First-principles data

* H in Ir containing 10000 ppm Ru at 480 °C and +0.75 GPa: PBE with harmonic transition-state theory and trapping (remark: positive pressure is hydrostatic tension) log10 permeability (mol/m/s/Pa^0.5) -16.17